Calculated properties

CaPdAgGe2 (#119) by r²SCAN -> mean atomic volume 19 Å³ per atom
EuCu4Ga (#65) by r²SCAN -> mean atomic volume 16 Å³ per atom
Rb2NbBr5Cl (I4mm) by r2SCAN+rVV10 -> mean atomic volume 32 Å³ per atom
Ca2Fe3Sb(PO4)6 (#146) by r2SCAN+U -> mean atomic volume 13 Å³ per atom
Ag4AuZn3 (#25) by r²SCAN -> mean atomic volume 16 Å³ per atom
Eu(TeO3)Br (#62) by r²SCAN -> mean atomic volume 21 Å³ per atom
iodine heptafluoride (#41) by r2SCAN+rVV10 -> mean atomic volume 14 Å³ per atom
La3Cu4As4O2 (#139) by r²SCAN -> mean atomic volume 18 Å³ per atom
BaMg6Ga4 (#187) by r²SCAN -> mean atomic volume 22 Å³ per atom
PdGeSbO6 (#15) by r²SCAN -> mean atomic volume 11 Å³ per atom
Y6Bi3As2Te (#12) by r2SCAN+rVV10 -> mean atomic volume 28 Å³ per atom
NiPd2Sb6 (#162) by r²SCAN -> mean atomic volume 23 Å³ per atom
Rb4LiPu3O12 (#42) by r²SCAN -> mean atomic volume 16 Å³ per atom
K2AgCaF6 (#123) by r²SCAN -> mean atomic volume 17 Å³ per atom
Y3TiAl8 (#160) by r²SCAN -> mean atomic volume 19 Å³ per atom
Mg3Ir4Sn (#47) by r²SCAN -> mean atomic volume 15 Å³ per atom
GaUBr6 (#12) by r2SCAN+rVV10 -> mean atomic volume 34 Å³ per atom
Ba3SrCa3 (P6/mmm) by r²SCAN -> mean atomic volume 57 Å³ per atom
TlAg2CeBr6 (#146) by r2SCAN+U -> mean atomic volume 33 Å³ per atom
NaGaUCl6 (P-31c) by r2SCAN+U -> mean atomic volume 30 Å³ per atom
CaScZrIr2 (I-4m2) by r²SCAN -> mean atomic volume 22 Å³ per atom
Nb10Ge7 (#164) by r²SCAN -> mean atomic volume 17 Å³ per atom
Cs3PbGe2Br9 (#164) by r2SCAN+rVV10 -> mean atomic volume 35 Å³ per atom
YAgOS (#54) by r²SCAN -> mean atomic volume 17 Å³ per atom
Hg3VTe2F6 (#12) by r2SCAN+U -> mean atomic volume 20 Å³ per atom
Ac4Ir2Se (#166) by r2SCAN+rVV10 -> mean atomic volume 33 Å³ per atom
YPt2Sn (#63) by r²SCAN -> mean atomic volume 20 Å³ per atom
WNi5Cu2 (#139) by r²SCAN -> mean atomic volume 11 Å³ per atom
Y3Mg3IrPd2 (#189) by r²SCAN -> mean atomic volume 21 Å³ per atom
K2TiHF7 (#11) by r²SCAN -> mean atomic volume 15 Å³ per atom
dinickel germanide (#59) by r²SCAN -> mean atomic volume 12 Å³ per atom
KFe(HPO3)2 (P63mc) by r2SCAN+U -> mean atomic volume 13 Å³ per atom